{"compound": "monoclinic zirconia", "space_group": "P21/c, no. 14", "method": "LDA", "ΔE vs. fluorite phase [meV per atom]": -16.50}
{"compound": "HfO2", "space_group": "Pca21", "method": "PBE", "ΔE vs. fluorite phase [meV per atom]": -61.71}